First-principles data

gas-phase fragmentation of the SnCl$_4$(PH$_3$)⁻ cluster anion of loosely held pieces to SnCl$_3$(PH$_3$)⁻ (likewise loosely held) and Cl by ωB97M-V//ωB97X-D3(BJ) (remark: not checked against measurements) => ΔE of dissociation at 0 K 1.86 eV
gas-phase dissociation LaCp2(SiH3)⁻ → LaCp2⁻ + SiH3 by ωB97M-V//ωB97X-D3(BJ) (remark: not checked against measurements; a ground state's spin is unsure; spin-contaminated) => ΔE of dissociation at 0 K 2.99 eV
gas-phase dissociation MnCp(CO)(NCMe)⁺ → MnCp(NCMe)⁺ (rearranged) + CO, NCMe: acetonitrile by ωB97M-V//ωB97X-D3(BJ) (remark: not checked against measurements; a ground state's spin is unsure) => ΔE of dissociation at 0 K 0.31 eV
gas-phase dissociation SeMe(NHtBu)⁻ (in loosely held pieces) → SeMe⁻ + NHtBu by ωB97M-V//ωB97X-D3(BJ) (remark: not checked against measurements; the ion is at best metastable) => ΔE of dissociation at 0 K 0.55 eV
gas-phase dissociation CoF(iPr-amd)⁺ → Co(iPr-amd) + F⁺, iPr-amd: N,N'-diisopropylacetamidinato by ωB97M-V//ωB97X-D3(BJ) (remark: not checked against measurements; a ground state's spin is unsure) => ΔE of dissociation at 0 K 15.44 eV
gas-phase dissociation VEt3(OH)⁺ → VEt3⁺ (rearranged) + OH by ωB97M-V//ωB97X-D3(BJ) (remark: not checked against measurements) => ΔE of dissociation at 0 K 3.71 eV
cleavage of free Cr(CO)$_4$(PF$_3$)⁺ into Cr(CO)$_4$ and PF$_3$ with the charge remaining on Cr(CO)$_4$ by ωB97M-V//ωB97X-D3(BJ) (remark: not checked against measurements; far from the other functionals; a ground state's spin is unsure) => ΔE of dissociation at 0 K 0.19 eV
the gas-phase dissociation Fe(dmbd)(CO)3⁺ → Fe(dmbd)(CO)2⁺ + CO, dmbd: 2,3-dimethylbutadiene by ωB97M-V//ωB97X-D3(BJ) (remark: not checked against measurements; far from the other functionals; the double hybrid and the other functionals disagree; a ground state's spin is unsure) => ΔE of dissociation at 0 K 0.99 eV
gas-phase dissociation YH(OiPr)2⁻ → YH(OiPr)⁻ + OiPr by ωB97M-V//ωB97X-D3(BJ) (remark: not checked against measurements) => ΔE of dissociation at 0 K 4.71 eV
the gas-phase dissociation CrO2(OH)(OiPr)⁻ → CrO(OH)(OiPr) + O⁻ by ωB97M-V//ωB97X-D3(BJ) (remark: not checked against measurements; the double hybrid and the other functionals disagree) => ΔE of dissociation at 0 K 5.40 eV
the gas-phase dissociation Sc(OH)(OiPr)2⁻ → Sc(OH)(OiPr)⁻ + OiPr by ωB97M-V//ωB97X-D3(BJ) (remark: not checked against measurements) => ΔE of dissociation at 0 K 4.48 eV
gas-phase dissociation LaCp2H⁺ (rearranged) → LaCp2⁺ + H by ωB97M-V//ωB97X-D3(BJ) (remark: not checked against measurements) => ΔE of dissociation at 0 K 0.96 eV